Simulation summary

Crystal, System, Method, Remark, Result
Si–N bond cleavage in Si(OH)3-NHBH2 (a cluster model of SiBN) by F⁻ in aqueous solution, "3 further explicit waters, etchant at 1 mol/L, associative path", r2SCAN-D4/SMD//B3LYP-D4, this method missed its lab check; the change with temperature is unreliable; ωB97M-V's Si-N barriers are far below those from measured etch rates, log10 of the Eyring rate constant per bond (s⁻¹) at 80 °C and 1 M etchant -1.3
the aqueous cleavage of the Sn-O bond of Sn(OH)3-OSn(OH)3 (a cluster model of SnO2) by OH⁻, "1 further explicit water, etchant at 1 mol/L, hydrolysis", ωB97M-V/C-PCM//B3LYP-D4, "this method missed its lab check; the change with temperature is unreliable; the metal has fewer neighbors than in many solids, so may react far more easily than its film; the metal may hold too few waters; with so few waters the separated reactants lie too high, so the etchant seems too reactive; ωB97M-V's barriers on metals are below measured ones; forms with a further bridge, which can be much lower, were left out", log10 of the Eyring rate constant per bond (s⁻¹) at 80 °C and 1 M etchant 5.7
the aqueous cleavage of the Y-O bond of YCl2(H2O)-OY(OH)2(H2O) (a cluster model of Y2O3) by water, "3 further explicit waters, in pure water, hydrolysis", ωB97M-V/C-PCM//B3LYP-D4, "this method missed its lab check; the change with temperature is unreliable; the metal has fewer neighbors than in many solids, so may react far more easily than its film; the metal may hold too few waters; ωB97M-V's barriers on metals are below measured ones; forms with a further bridge, which can be much lower, were left out", per-bond log10 TST rate (rate in s⁻¹) in water alone at T = 80 °C 7.5; per-bond log10 TST rate (rate in s⁻¹) in water alone at T = 160 °C 8.7
hydrolytic Si–N scission by the acid H3O⁺(aq) in a Si(NH2)3-NHSi(NH2)3 cluster representing silicon nitride, "3 further explicit waters, etchant at 1 mol/L, associative path", PBE0-D3(BJ)/SMD//B3LYP-D4, "this method missed its lab check; the change with temperature is unreliable; probably overstates the barrier, as another protonated group would leave first; another path, with a much lower barrier, may be taken instead; ωB97M-V's Si-N barriers are far below those from measured etch rates", log10 of the Eyring rate constant per bond (s⁻¹) at 80 °C and 1 M etchant 4.6; log10 of the Eyring rate constant per bond (s⁻¹) at 160 °C and 1 M etchant 6.2
the aqueous cleavage of the Si-H bond of SiH(GeH3)2-H (a cluster model of SiGe) by OH⁻, "3 further explicit waters, etchant at 1 mol/L, associative path", r2SCAN-D4/SMD//B3LYP-D4, this method missed its lab check; the change with temperature is unreliable, log10 of the Eyring rate constant per bond (s⁻¹) at 80 °C and 1 M etchant 1.3
the aqueous cleavage of the Si-C bond of Si(OSiH3)3-CH3 (a cluster model of a low-k organosilicate) by HF with H3O⁺, "3 further explicit waters, etchant at 1 mol/L, its parts already together, associative path", r2SCAN-D4/SMD//B3LYP-D4, this method missed its lab check; the change with temperature is unreliable, base-10 logarithm of the per-bond Eyring rate in s⁻¹ at 80 °C and a pre-associated etchant concentration of 1 mol L⁻¹ -13.1
Ge–O bond cleavage in Ge(OH)2F-OGe(OH)3 (a cluster model of GeO2) by HF2⁻ in aqueous solution, "3 further explicit waters, etchant at 1 mol/L, associative path", PBE0-D3(BJ)/SMD//B3LYP-D4, this method missed its lab check; the change with temperature is unreliable, log10 of the Eyring rate constant per bond (s⁻¹) at 80 °C and 1 M etchant 7.0
"the aqueous cleavage of the Si-H bond of Si(OH)-H on an edge of a ten-atom cage cut from silicon and capped with H, as on a (100) face (a cluster model of silicon) by F⁻", "3 further explicit waters, etchant at 1 mol/L, associative path", LC-ωPBE-D3(BJ)/SMD//B3LYP-D4, this method missed its lab check; the change with temperature is unreliable, log10 of the Eyring rate constant per bond (s⁻¹) at 80 °C and 1 M etchant -2.7
"aqueous cleavage of the Si-O bond of Si(OH)-O at a corner of the cube Si8O12, whose other corners bear H (a cluster model of SiO2) by water", "3 further explicit waters, in pure water, associative path", ωB97M-V/C-PCM//B3LYP-D4, this method missed its lab check; the change with temperature is unreliable, per-bond log10 TST rate (rate in s⁻¹) in water alone at T = 80 °C -4.0; per-bond log10 TST rate (rate in s⁻¹) in water alone at T = 160 °C -2.6
"cleavage of the Si–O bond in Si(CH3)2(OH)-OSi(OH)3, a molecular model of low-k organosilicate glass, by aqueous HF + H3O⁺", "3 further explicit waters, etchant at 1 mol/L, its parts already together, direct path with no adduct", LC-ωPBE-D3(BJ)/SMD//B3LYP-D4, this method missed its lab check; the change with temperature is unreliable; a lower path may exist, base-10 logarithm of the per-bond Eyring rate in s⁻¹ at 80 °C and a pre-associated etchant concentration of 1 mol L⁻¹ -0.8
aqueous cleavage of the Si-Cl bond of Si(OSiH3)3-Cl (a cluster model of SiO2 with leftover Cl) by F⁻, "3 further explicit waters, etchant at 1 mol/L, associative path", LC-ωPBE-D3(BJ)/SMD//B3LYP-D4, "this method missed its lab check; the change with temperature is unreliable; rough, as its top isn't a saddle", log10 of the Eyring rate constant per bond (s⁻¹) at 80 °C and 1 M etchant 3.8
Si–Si bond scission in SiH3-SiH3 (Si cluster model) by aqueous HF2⁻, "3 further explicit waters, etchant at 1 mol/L, associative path", r2SCAN-D4/SMD//B3LYP-D4, this method missed its lab check; the change with temperature is unreliable, log10 of the Eyring rate constant per bond (s⁻¹) at 80 °C and 1 M etchant -2.1
"aqueous cleavage of the Si-C bond of Si(OH)3-C2H5 (a cluster model of a low-k film, as made or after a plasma) by OH⁻", "3 further explicit waters, etchant at 1 mol/L, associative path", r2SCAN-D4/SMD//B3LYP-D4, this method missed its lab check; the change with temperature is unreliable, log10 of the Eyring rate constant per bond (s⁻¹) at 80 °C and 1 M etchant -7.5
HF attack on a Si(NH2)3-NHSi(CH3)3 cluster representing SiCN with Si–N bond rupture in aqueous medium, "3 further explicit waters, etchant at 1 mol/L, associative path", ωB97M-V/C-PCM//B3LYP-D4, "this method missed its lab check; the change with temperature is unreliable; probably overstates the barrier, as another protonated group would leave first; ωB97M-V's Si-N barriers are far below those from measured etch rates", log10 of the Eyring rate constant per bond (s⁻¹) at 80 °C and 1 M etchant 5.0
the aqueous cleavage of the Ga-O bond of Ga(OH)F(H2O)-OGa(OH)2(H2O) (a cluster model of Ga2O3) by water, "3 further explicit waters, in pure water, hydrolysis", ωB97M-V/C-PCM//B3LYP-D4, "this method missed its lab check; the change with temperature is unreliable; the metal has fewer neighbors than in many solids, so may react far more easily than its film; the metal may hold too few waters; ωB97M-V's barriers on metals are below measured ones; forms with a further bridge, which can be much lower, were left out", per-bond log10 TST rate (rate in s⁻¹) in water alone at T = 80 °C 8.5; per-bond log10 TST rate (rate in s⁻¹) in water alone at T = 160 °C 8.2
aqueous cleavage of the B-O bond of [BF3-OH]⁻ by HF with H3O⁺, "3 further explicit waters, etchant at 1 mol/L, its parts already together, direct path with no adduct", LC-ωPBE-D3(BJ)/SMD//B3LYP-D4, this method missed its lab check; the change with temperature is unreliable, base-10 logarithm of the per-bond Eyring rate in s⁻¹ at 80 °C and a pre-associated etchant concentration of 1 mol L⁻¹ -2.0
the aqueous cleavage of the Si-O bond of Si(OSiH3)F2-OSiH3 (a cluster model of SiO2) by HF with H3PO4, "3 further explicit waters, etchant at 1 mol/L, its parts already together, associative path", LC-ωPBE-D3(BJ)/SMD//B3LYP-D4, this method missed its lab check; the change with temperature is unreliable, base-10 logarithm of the per-bond Eyring rate in s⁻¹ at 80 °C and a pre-associated etchant concentration of 1 mol L⁻¹ 2.6; base-10 logarithm of the per-bond Eyring rate in s⁻¹ at 160 °C and a pre-associated etchant concentration of 1 mol L⁻¹ 2.5
aqueous cleavage of the Si-Si bond of Si(NH2)3-SiH3 (a cluster model of silicon-rich nitride) by HF, "3 further explicit waters, etchant at 1 mol/L, associative path", DLPNO-CCSD(T)/CBS//B3LYP-D4 plus ωB97M-V/SMD solvation, "this method missed its lab check; the change with temperature is unreliable; probably overstates the barrier, as another protonated group would leave first", log10 of the Eyring rate constant per bond (s⁻¹) at 80 °C and 1 M etchant 2.8
V-O hydrolysis step in acidic wet etching of V2O5 (modeled by the VO(OH)2-OVO(OH)2 cluster) with aqueous H3O⁺, "3 further explicit waters, etchant at 1 mol/L, hydrolysis", r2SCAN-D4/SMD//B3LYP-D4, "this method missed its lab check; the change with temperature is unreliable; probably too high, as the hydronium must stay beside the bond; the metal has fewer neighbors than in many solids, so may react far more easily than its film; the metal may hold too few waters; ωB97M-V's barriers on metals are below measured ones; forms with a further bridge, which can be much lower, were left out", log10 of the Eyring rate constant per bond (s⁻¹) at 80 °C and 1 M etchant 0.2; log10 of the Eyring rate constant per bond (s⁻¹) at 160 °C and 1 M etchant 0.6
HF attack on a Si(NH2)3-CH2SiH3 cluster representing SiCN with Si–C bond rupture in aqueous medium, "3 further explicit waters, etchant at 1 mol/L, associative path", LC-ωPBE-D3(BJ)/SMD//B3LYP-D4, "this method missed its lab check; the change with temperature is unreliable; probably overstates the barrier, as another protonated group would leave first", log10 of the Eyring rate constant per bond (s⁻¹) at 80 °C and 1 M etchant -7.8
neutral Si–N bond hydrolysis in Si(NH2)3–N(CH3)SiH3 (SiCN cluster model) in water, "3 further explicit waters, in pure water, associative path", LC-ωPBE-D3(BJ)/SMD//B3LYP-D4, "this method missed its lab check; the change with temperature is unreliable; probably overstates the barrier, as another protonated group would leave first; ωB97M-V's Si-N barriers are far below those from measured etch rates", per-bond log10 TST rate (rate in s⁻¹) in water alone at T = 80 °C -1.9; per-bond log10 TST rate (rate in s⁻¹) in water alone at T = 160 °C 0.3
the aqueous cleavage of the Ge-H bond of Ge(SiH3)F2-H (a cluster model of SiGe) by HF, "3 further explicit waters, etchant at 1 mol/L, associative path", PBE0-D3(BJ)/SMD//B3LYP-D4, this method missed its lab check; the change with temperature is unreliable; ωB97M-V's barriers for Ge and SiGe are far above those from measured etch rates, log10 of the Eyring rate constant per bond (s⁻¹) at 80 °C and 1 M etchant -5.0
the aqueous cleavage of the In-O bond of In(OH)2(H2O)-OIn(OH)2(H2O) (a cluster model of In2O3) by two HF, "3 further explicit waters, etchant at 1 mol/L, its parts already together, a path on which the metal first binds the new group", PBE0-D3(BJ)/SMD//B3LYP-D4, "this method missed its lab check; the change with temperature is unreliable; the metal has fewer neighbors than in many solids, so may react far more easily than its film; the metal may hold too few waters; ωB97M-V's barriers on metals are below measured ones; forms with a further bridge, which can be much lower, were left out", base-10 logarithm of the per-bond Eyring rate in s⁻¹ at 80 °C and a pre-associated etchant concentration of 1 mol L⁻¹ 7.9
cleavage of the Y–O bond by H2O2 (O–O bond retained) in water for the YCl2(H2O)-OY(OH)2(H2O) cluster model of Y2O3, "3 further explicit waters, etchant at 1 mol/L, a path on which the metal first binds the new group", ωB97M-V/C-PCM//B3LYP-D4, "this method missed its lab check; the change with temperature is unreliable; the metal has fewer neighbors than in many solids, so may react far more easily than its film; the metal may hold too few waters; ωB97M-V's barriers on metals are below measured ones; forms with a further bridge, which can be much lower, were left out", log10 of the Eyring rate constant per bond (s⁻¹) at 80 °C and 1 M etchant 4.4
neutral Si–Ge bond hydrolysis in SiH2F–GeH3 (SiGe cluster model) in water, "3 further explicit waters, in pure water, associative path", r2SCAN-D4/SMD//B3LYP-D4, this method missed its lab check; the change with temperature is unreliable; ωB97M-V's barriers for Ge and SiGe are far above those from measured etch rates, per-bond log10 TST rate (rate in s⁻¹) in water alone at T = 80 °C 2.0; per-bond log10 TST rate (rate in s⁻¹) in water alone at T = 160 °C 2.7
acid hydrolysis of the Si–F bond in Si(SiH3)3–F (a cluster model of halogen-etched silicon) by H3O⁺ in aqueous solution, "3 further explicit waters, etchant at 1 mol/L, direct path with no adduct", r2SCAN-D4/SMD//B3LYP-D4, "this method missed its lab check; the change with temperature is unreliable; a structure keeps a stray imaginary mode; rough, as its top isn't a saddle; probably too high, as the hydronium must stay beside the bond", log10 of the Eyring rate constant per bond (s⁻¹) at 80 °C and 1 M etchant -2.2; log10 of the Eyring rate constant per bond (s⁻¹) at 160 °C and 1 M etchant -1.1
aqueous reaction in which H2O2 combined with NH3 oxidizes the silicon–silicon bond of SiH(SiH3)2-SiH3 (a molecular model of silicon), "3 further explicit waters, etchant at 1 mol/L, its parts already together, multistep oxidation", LC-ωPBE-D3(BJ)/SMD//B3LYP-D4, this method missed its lab check; the change with temperature is unreliable, base-10 logarithm of the per-bond Eyring rate in s⁻¹ at 80 °C and a pre-associated etchant concentration of 1 mol L⁻¹ -5.6
"aqueous cleavage of the Ga-O bond of Ga(OH)2(H2O)-OZn(OH)(H2O)2 (a cluster model of an oxide of In, Ga, Zn or Sn, such as IGZO or ITO) by water", "3 further explicit waters, in pure water, hydrolysis", r2SCAN-D4/SMD//B3LYP-D4, "this method missed its lab check; the change with temperature is unreliable; the metal has fewer neighbors than in many solids, so may react far more easily than its film; the metal may hold too few waters; ωB97M-V's barriers on metals are below measured ones; forms with a further bridge, which can be much lower, were left out", per-bond log10 TST rate (rate in s⁻¹) in water alone at T = 80 °C 6.0; per-bond log10 TST rate (rate in s⁻¹) in water alone at T = 160 °C 6.0
HF-induced Si–H bond breaking in the silicon model cluster SiH2(SiH3)–H in water, "3 further explicit waters, etchant at 1 mol/L, direct path with no adduct", r2SCAN-D4/SMD//B3LYP-D4, this method missed its lab check; the change with temperature is unreliable, log10 of the Eyring rate constant per bond (s⁻¹) at 80 °C and 1 M etchant 0.3
Al-N cleavage by OH⁻(aq) in a model of AlN in alkali (cluster: [Al(OH)3-NH2]⁻), "3 further explicit waters, etchant at 1 mol/L, hydrolysis", LC-ωPBE-D3(BJ)/SMD//B3LYP-D4, "this method missed its lab check; the change with temperature is unreliable; continuum solvation is poor at so high a charge; the metal has fewer neighbors than in many solids, so may react far more easily than its film; the metal may hold too few waters; ωB97M-V's barriers on metals are below measured ones", log10 of the Eyring rate constant per bond (s⁻¹) at 80 °C and 1 M etchant 10.7
aqueous HO2⁻ etch step that breaks the Ti-O bond of the TiO2 model cluster Ti(OH)3-OTi(OH)3 but not the etchant's O-O bond, "3 further explicit waters, etchant at 1 mol/L, a path on which the metal first binds the new group", LC-ωPBE-D3(BJ)/SMD//B3LYP-D4, "this method missed its lab check; the change with temperature is unreliable; the metal has fewer neighbors than in many solids, so may react far more easily than its film; the metal may hold too few waters; ωB97M-V's barriers on metals are below measured ones; forms with a further bridge, which can be much lower, were left out", log10 of the Eyring rate constant per bond (s⁻¹) at 80 °C and 1 M etchant 6.4
aqueous etch step in which H3PO4 breaks the Si-O bond in borosilicate glass modeled as the cluster Si(OH)3-OB(OH)3⁻, "3 further explicit waters, etchant at 1 mol/L, associative path", PBE0-D3(BJ)/SMD//B3LYP-D4, this method missed its lab check; the change with temperature is unreliable, log10 of the Eyring rate constant per bond (s⁻¹) at 80 °C and 1 M etchant 3.6; log10 of the Eyring rate constant per bond (s⁻¹) at 160 °C and 1 M etchant 4.1